## HfCp(NMe2)3 adsorbed on Si(100)-(2×1), with one H on each dimer atom, adsorbed without dissociation, 0.85/nm²
r2SCAN+rVV10 results
surface deformation energy: 0.01 eV
adsorbate contribution to the deformation energy: 0.02 eV
adsorbate-surface interaction energy E$_{int}$ at the adsorbed geometry: -0.65 eV
change in nonlocal dispersion energy on adsorption: -0.52 eV

## F atom transfer from adsorbed SiClF$_{2}$ to the Si-terminated (112) surface of tetragonal MoSi$_{2}$, leaving SiClF*
RPBE//rev-vdW-DF2 results
remark: not checked against measurements
ΔE of reaction with adsorbates at infinite separation: 0.08 eV

## YCu [Pm$\bar{3}$m, no. 221]
r2SCAN + Boltzmann transport with electron-phonon scattering results
remark: this method missed its lab check on Hall coefficients for a constant mean free path; the phonons aren't converged
ordinary R$_{H}$ at 295 K (low-field limit, negative if electron-like): 1.45 ×10⁻¹⁰ m³/C
lattice-scattering-limited Hall mobility at 295 K: 7.8 cm² V⁻¹ s⁻¹

## AlCpI adsorbed on Al-terminated γ-TiAl(110)
rev-vdW-DF2 results
remark: this method missed its lab check
formation energy (reference phases: Al(s), CH$_{4}$(g), HI(g), H$_{2}$(g)): 3.13 eV

## Ti (titanium) [P6$_{3}$/mmc, no. 194], interstitial C diffusion, fast-diffusion direction, parallel to the (001) plane
RPBE + harmonic transition-state theory on rescaled r2SCAN geometries and vibrations results
remark: the same calculation in r2SCAN missed its lab check on diffusivities
log10 diffusivity (m²/s, T = 100 °C): -30.8
log10 diffusivity (m²/s, T = 400 °C): -19.7
log10 diffusivity (m²/s, T = 800 °C): -14.6
Arrhenius activation energy E$_{a}$ of diffusion at 400 °C: 1.84 eV
log10 of the diffusion pre-exponential factor D$_{0}$ (m²/s) at 400 °C: -5.9

## added gallium atom in amorphous silicon oxycarbide with 9% C and no H, for q = 0, averaged over cells with only the lowest-energy site of each counted
r2SCAN+rVV10 on r2SCAN geometries results
remark: not checked against measurements; the glass is a bond-switching model
dissolution energy relative to bulk Ga: 1.44 eV
E$_{sol}$ vs. isolated Ga atom: -1.59 eV

## a-InGaZnO (In:Ga:Zn = 1:1:4), O atom (of a hydroxyl; neighbours Zn at 2.01 Å (which has 4 O), Zn at 2.09 Å (5 O), In at 2.21 Å (6 O); H at 0.974 Å; 0.97 Å from the defect) at interstitial H (charge +1; as a hydroxyl; nearest metals Zn at 2.3 Å, Zn at 2.5 Å, Zn at 2.5 Å, In at 2.6 Å and Ga at 2.7 Å), 1 eV line broadening, absolute energy scale set by the measured peak of ZnO
r2SCAN with half a core hole results
remark: not checked against measurements; a learned potential made the glass
peak absorption cross section at the oxygen K edge (1st peak out of 3): 1.21 Mb
σ$_{peak}$ (O K-edge, 2nd of 3 peaks): 1.11 Mb
oxygen K-edge X-ray absorption cross section at peak 3 of 3: 0.73 Mb

## clean (100) surface of MgO
r2SCAN ΔSCF on r2SCAN+rVV10 geometries results
remark: its calibration, in a metal, may not carry over
Mg 2p3/2 core-electron binding energy (CEBE) in the slab interior at ~2 Å depth, referred to vacuum and anchored to one measured line: 53.14 eV